## Cu₄Mg₂SiGeS₈ (Pm)
r²SCAN results
hole conductivity effective mass (directional harmonic mean): 0.779 mₑ

## MgCd₂HgSe₄ (I4̄2m)
LDA results
hole conductivity effective mass (directional harmonic mean): 0.168 mₑ

## BaSrTe₂ (R3m)
AK13 results
hole conductivity effective mass (directional harmonic mean): 0.606 mₑ

## Sb₂SSeTe (P2₁/m)
HLE16 results
hole conductivity effective mass (directional harmonic mean): 0.238 mₑ

## MgHgSeTe (R3m)
PBEsol results
remark: doubtful: the gap is so narrow that the bands may be inverted
hole conductivity effective mass (directional harmonic mean): 0.079 mₑ

## K₂Li₂MgZnTe₄ (Cm)
r²SCAN results
hole conductivity effective mass (directional harmonic mean): 0.597 mₑ
highest Γ-point phonon frequency of the simulation cell: 351.6 cm-1
mixing energy relative to KLiZnTe₂ and KLiMgTe₂ in the P3m1 structure: 2.472 meV atom⁻¹

## ScGaAlN₃ (I4mm)
SCAN results
hole conductivity effective mass (directional harmonic mean): 0.357 mₑ

## RuTeSe (Pmn21)
mTASK results
hole conductivity effective mass (directional harmonic mean): 0.538 mₑ

## Pb3ZnSTe2Se (Pm)
LDA results
hole conductivity effective mass (directional harmonic mean): 0.184 mₑ
mixing energy relative to Pb₃ZnSTe₃ and Pb₃ZnSSe₃ in the Amm2 structure: 13.20 meV atom⁻¹

## CdGaAsSe (R3m)
LDA results
remark: doubtful: the gap is so narrow that the bands may be inverted
hole conductivity effective mass (directional harmonic mean): 0.049 mₑ

## Na₃Tl₂InO₆ (C2/m)
LDA results
hole conductivity effective mass (directional harmonic mean): 1.250 mₑ

## Be3Zn3Se5Te (P3m1)
r²SCAN results
hole conductivity effective mass (directional harmonic mean): 0.332 mₑ

## BaInBi (P3m1)
r²SCAN results
hole conductivity effective mass (directional harmonic mean): 0.213 mₑ

## Mg₅S₂Se₃ (Imm2)
r²SCAN results
hole conductivity effective mass (directional harmonic mean): 0.938 mₑ

## CaThI₄Br₂ (C2)
r2SCAN+D3(BJ) results
remark: doubtful
hole conductivity effective mass (directional harmonic mean): 1.353 mₑ

## CaAl2Ga2O7 (P-1)
r2SCAN+D3(BJ)-ATM results
remark: doubtful
hole conductivity effective mass (directional harmonic mean): 1.801 mₑ

## AuGaSe2 (I-42d)
mBJ results
remark: doubtful: the gap is so narrow that the bands may be inverted
hole conductivity effective mass (directional harmonic mean): 0.128 mₑ

## GaAl₃P₂Sb₂ (P4̄m2)
r²SCAN results
hole conductivity effective mass (directional harmonic mean): 0.242 mₑ

## CaMgS₂ (Cmcm)
PBEsol results
remark: doubtful
hole conductivity effective mass (directional harmonic mean): 0.499 mₑ

## Rb₂I₂Br₃Cl (R3m)
PBEsol results
hole conductivity effective mass (directional harmonic mean): 1.246 mₑ
G_VRH: 3.98 GPa
Hill-averaged Young's modulus: 10.59 GPa
highest Γ-point phonon frequency of the simulation cell: 232.6 cm-1
mixing energy relative to RbIBr₂ and RbICl₂ in the R3̄m structure: 2.445 meV atom⁻¹
VRH Poisson's ratio: 0.332

## rutile stannic oxide, at 10 GPa
PBEsol results
hole conductivity effective mass (directional harmonic mean): 1.329 mₑ

## Rb2SeBr4 (I4/mmm)
rSCAN results
hole conductivity effective mass (directional harmonic mean): 5.325 mₑ

## AgLi₄NBr₂ (R3̄m)
PBEsol+D3(BJ) results
hole conductivity effective mass (directional harmonic mean): 0.906 mₑ

## Li₂N₃Br (P4/mbm)
PBEsol results
remark: doubtful
hole conductivity effective mass (directional harmonic mean): 0.930 mₑ